First-principles data

Ga2Fe6B in P-3m1; r2SCAN with spin-orbit coupling in second variation; r2SCAN m_orb at the site with the largest local moment: 0.051 μB
PdNiMn6N2 in P4/mmm; r2SCAN with spin-orbit coupling in second variation; r2SCAN m_orb at the site with the largest local moment: 0.003 μB
FeCo5Ga2 in I4/mmm; r2SCAN with spin-orbit coupling in second variation; r2SCAN m_orb at the site with the largest local moment: 0.042 μB
ordered CoGa0.5Al0.5 in Fm-3m; r2SCAN with spin-orbit coupling in second variation; r2SCAN m_orb at the site with the largest local moment: 0.023 μB
Co4GaGe3 in R3; r2SCAN with spin-orbit coupling in second variation; r2SCAN m_orb at the site with the largest local moment: 0.018 μB
ZrAl3-type Pd3Mn; r2SCAN with spin-orbit coupling in second variation; r2SCAN m_orb at the site with the largest local moment: 0.006 μB
Co2FeMn in P4/mmm; r2SCAN with spin-orbit coupling in second variation; r2SCAN m_orb at the site with the largest local moment: 0.007 μB